* Li2MgC [Fm-3m]: r²SCAN+rVV10 bulk modulus K 68 GPa
* perovskite-type GdRh3B: PBE density ρ 10.56 g cm⁻³, atomisation energy per atom 6.17 eV/atom, density of states at the Fermi level 0.85 per eV per atom
* BaCo2F6 [Pmmn, no. 59]: r2SCAN density ρ 4.66 g cm⁻³, atomisation energy per atom 4.73 eV/atom
* BeGeS3 [P21]: HSE06 calculated VBM–CBM gap 3.25 eV